When an O atom (bonded to H and C) of intact adsorbed acetic acid on clean Ge(100)-p(2×2) with buckled dimers (0.78 nm⁻² coverage) is calculated with PBEsol ΔSCF on r2SCAN+rVV10 geometries (remark: not checked against measurements; less sure, as electrons probably drifted into a level that the hole pulls down), the BE(O 1s) − BE(O 1s of O bonded to H and C in gaseous AcOH) is -1.33 eV.
We ran LAK ΔSCF on r2SCAN geometries on an O atom (neighbours Ga at 1.93 Å (which has 5 O), Zn at 2.00 Å (4 O), Ga at 2.00 Å (5 O), In at 2.32 Å (6 O); 2.28 Å from the defect) at an O vacancy holding one H (charge -1; as H on metal; the missing O was bonded to 1 In, 1 Ga and 2 Zn; nearest metals Zn at 1.6 Å, Zn at 1.9 Å, Ga at 2.2 Å, In at 2.6 Å and Ga at 3.0 Å) in melt-quenched amorphous InGaZnO4 (quench rate 3 K/ps) (remark: not checked against measurements; a learned potential made the glass; metals trap two of the electrons, and in HSE06 such forms are almost never as stable as charge +1; without the cell's charged background, about 0.2 eV higher per unit of positive charge) and found that its E_B(O 1s) − ⟨E_B(O 1s, defect-free film)⟩ is 0.22 eV.
When a fluorine–vacancy defect pair (FO–VO) in low quartz (SiO2) (charge +1, atom: O with 2 Si at 1.60 to 1.65 Å, 2.4 Å from the defect) is calculated with PBEsol ΔSCF on r2SCAN geometries (remark: such values missed their lab check), the O 1s core-level binding energy shift from the defect-free crystal is 1.22 eV.
When an O atom (bonded to 2 Si at 1.64 Å with an angle of 164°; 2.4 Å into the amorphous SiO2 from the Si/SiO2 interface at the channel's upper face) in a stack of Hf0.5Zr0.5O2/SiO2/Si(001) is calculated with HSE06 ΔSCF (remark: atoms' shifts narrowly missed their lab check; one small model of the interface), the O 1s photoelectron peak shift in binding energy, zeroed at the mean line within the amorphous SiO2 film on the channel's upper side is 0.07 eV.